Simulation summary

| formula | symmetry | system | method | remark | result |
|---|---|---|---|---|---|
| AgHgSeCl | Pbam | - | r2SCAN+rVV10 | - | field gradient Vzz (Hg) -57.5 ×10²¹ V/m²; field gradient's asymmetry (Hg) 0.07; quadrupole coupling size (Hg) 538 MHz; highest NQR line (Hg) 269 MHz |
| AuSnY | P6_3mc | - | r2SCAN meta-GGA | - | field gradient Vzz (Au) 3.89 ×10²¹ V/m²; field gradient's asymmetry (Au) 0.00; quadrupole coupling size (Au) 51.5 MHz; highest NQR line (Au) 25.8 MHz |
| Ga3Hf3NiPd2 | P-6 | - | r2SCAN meta-GGA | - | energy above hull 3 meV/atom |
| O8Rh4Y | R-3m | - | HSE06 hybrid DFT | - | theoretical band gap 0.4 eV |
| LiInMo3O8 | P3m1 | In on Li's site, in the growth that favours it most | r2SCAN with HSE06 band edges | further charges may be stable | formation energy with Fermi level at valence band top (charge +2) -1.36 eV |
| MgCdSn2As4 | I-4 | As vacancy | HSE06 hybrid DFT | - | transition level above valence band (+1/0) 0.39 eV; transition level below conduction band (+1/0) 0.45 eV; transition level above valence band (0/-1) 0.63 eV; transition level below conduction band (0/-1) 0.21 eV |
| BaBi2O6 | P-31m | Bi-on-Ba antisite, host decomposition products as atomic reservoirs | r2SCAN with HSE06 band edges | - | formation energy with Fermi level at valence band top (charge +1) -0.75 eV |
| Be3K4O5 | C2/c | hole transport | HSE06 with spin–orbit coupling | The holes are so heavy that they may hop rather than move in bands, which the calculation assumes | highest power factor over relaxation time (600 K) 8.6 ×10¹⁰ W/(m K² s); highest power factor over relaxation time (900 K) 10 ×10¹⁰ W/(m K² s) |
| BiCl6KNa | P312 | - | HSE06 hybrid DFT | - | theoretical least direct gap 0.94 eV; theoretical band gap with spin-orbit coupling 0.87 eV |
| Cs2PdI2Br4 | I4/mmm | - | r2SCAN with spin–orbit coupling | The undoped crystal's own electrons and holes change the coefficient by 10 μV/K or more up to 10¹⁹ per cm³ at 600 K and up to 10²⁰ at 900 K, and the second set's often at heavier doping and lower temperature too. Those values, of which some even have their sign reversed, hang on the gap, and on giving electrons and holes the same relaxation time. r2SCAN usually makes a gap too narrow. HSE06 gives these bands a gap of 1.02 eV | undoped Seebeck coefficient (a, 300 K) 143 μV/K |
| Ba5O11Ta2 | C2/c | hole transport | HSE06 with spin–orbit coupling | - | highest power factor over relaxation time (300 K) 5.3 ×10¹⁰ W/(m K² s); highest power factor over relaxation time (600 K) 6.3 ×10¹⁰ W/(m K² s); highest power factor over relaxation time (900 K) 5.5 ×10¹⁰ W/(m K² s) |
| AlIrO6Pb | P-31c | iridium-193 Mössbauer spectra | r2SCAN meta-GGA | - | quadrupole splitting (Ir) 1.88 mm/s; field gradient Vzz (Ir) 12.2 ×10²¹ V/m²; field gradient's asymmetry (Ir) 0.00 |